At the DD-PBE0 on HSE06 geometries level, P on Al's site in alpha-Al2O3 (R-3c) (charge +1, spin 1/2, about C3 symmetry, nucleus: Al with 6 O at 1.84 to 1.96 Å, 3.17 Å from the atom with the most spin, mean of 3 alike) (remark: this charge is never the stable one) shows a quadrupole coupling eQVzz/h of ²⁷Al of 4.47 MHz and a net spin on the atom (in its Voronoi cell) of 0.002 electrons.
At the hybrid DFT (HSE06) level, a nearest-neighbor B_Al–V_Al pair in wurtzite aluminum nitride (P63mc) (charge -2, spin 1/2, about C1 symmetry, nucleus: Al with 4 N at 1.88 to 1.94 Å, 1.94 Å from the atom with the most spin) shows a quadrupole coupling eQVzz/h of ²⁷Al of 5.40 MHz, a field-gradient asymmetry η of 0.40, a net spin on the atom (in its Voronoi cell) of 0.000 electrons, a net s spin on the atom (in its PAW sphere) of -0.003 electrons, a net p spin on the atom (in its PAW sphere) of -0.005 electrons and a net d spin on the atom (in its PAW sphere) of 0.003 electrons.